## strontium platinum arsenide SrPt4As6 in C2/c, negative charge carriers (e⁻)
r²SCAN + SOC results
remark: The undoped crystal's own electrons and holes change the coefficient by 10 μV/K or more up to 10¹⁹ per cm³ at 600 K and up to 10¹⁹ at 900 K, and the second set's often at heavier doping and lower temperature too. Those values hang on the gap, and on giving electrons and holes the same relaxation time. r2SCAN usually makes a gap too narrow. HSE06 gives these bands a gap of 0.49 eV
thermoelectric power (TEP) at room temperature with doping of 1e+18 per cubic centimetre: -420 μV/K
thermoelectric power (TEP) at room temperature with doping of 1e+19 per cubic centimetre: -230 μV/K
thermoelectric power (TEP) at room temperature with doping of 1e+20 per cubic centimetre: -79 μV/K
thermoelectric power (TEP) at room temperature with doping of 1e+21 per cubic centimetre: -25 μV/K

## calcium gallium germanide CaGaGe in P63/mmc, negative charge carriers (e⁻)
HSE06 + SOC results
thermoelectric power (TEP) at room temperature with doping of 1e+18 per cubic centimetre: -16 μV/K
thermoelectric power (TEP) at room temperature with doping of 1e+19 per cubic centimetre: -16 μV/K
thermoelectric power (TEP) at room temperature with doping of 1e+20 per cubic centimetre: -16 μV/K
thermoelectric power (TEP) at room temperature with doping of 1e+21 per cubic centimetre: -21 μV/K

## zinc beryllium sulfide Zn3BeS4 in I-42m, free holes
r²SCAN + SOC results
thermoelectric power (TEP) at room temperature with doping of 1e+18 per cubic centimetre: 570 μV/K
thermoelectric power (TEP) at room temperature with doping of 1e+19 per cubic centimetre: 375 μV/K
thermoelectric power (TEP) at room temperature with doping of 1e+20 per cubic centimetre: 200 μV/K
thermoelectric power (TEP) at room temperature with doping of 1e+21 per cubic centimetre: 71 μV/K

## Cd3BeSe4 in P-43m, holes
r²SCAN + SOC results
thermoelectric power (TEP) at room temperature with doping of 1e+18 per cubic centimetre: 594 μV/K
thermoelectric power (TEP) at room temperature with doping of 1e+19 per cubic centimetre: 396 μV/K
thermoelectric power (TEP) at room temperature with doping of 1e+20 per cubic centimetre: 206 μV/K
thermoelectric power (TEP) at room temperature with doping of 1e+21 per cubic centimetre: 81 μV/K